Crystal; Space group; Theory; Width of hyperbolic range [eV]; Mean interband ε2 from 800 to 2500 nm
La5Zn2In5; No. 12; r²SCAN; 0.00; 38
SnBi; No. 12; r²SCAN+rVV10; 0.00; 60
Sr8Ag3Au2; No. 65; r²SCAN; 0.00; 29
La4ScAg5; No. 123; r²SCAN; 0.00; 28
Ca2Mg3Au2; No. 12; r²SCAN; 0.00; 45
LaPtAgAl2; No. 129; r²SCAN; 0.00; 37
Hf4PtAl; No. 97; r²SCAN; 0.00; 57
CaIn2Ga; No. 139; r²SCAN; 0.00; 55
CaMg5Ga2; No. 71; r²SCAN; 0.00; 28
ScPd6In5; Cmmm; r²SCAN; 0.00; 29
La2AuIn7; P4mm; r²SCAN; 0.00; 51
Sr2Pd4GaSb3; No. 115; r²SCAN; 0.00; 26
BaRh2Al3; No. 63; r²SCAN; 0.00; 37
La5RhS4; No. 139; r²SCAN+rVV10; 0.00; 21
BaPt6Ga12; R-3m; r²SCAN; 0.00; 42
La5YAl6; Immm; r²SCAN; 0.00; 36
SrPt2Al2; No. 139; r²SCAN; 0.00; 33
Ti3Au4In; No. 123; r²SCAN; 0.00; 37
Ca5Zn3; No. 123; r²SCAN; 0.00; 22
Ni7GaBi2As2; No. 139; r²SCAN; 0.00; 53
Pd2Se3; R-3c; r²SCAN; 0.00; 41
MgWRh2; No. 123; r²SCAN; 0.00; 28
Nb6PdPt; No. 139; r²SCAN; 0.00; 60
Mg6IrAg5; Immm; r²SCAN; 0.00; 46